crystal & symmetry & theory & V/N [Å^3/atom] \\
\hline
KRhO2 & Fd-3m, no. 227 & DFT (r2SCAN) & 12.4 \\
V5WN6 & P-62m, no. 189 & DFT (PBEsol) & 8.7 \\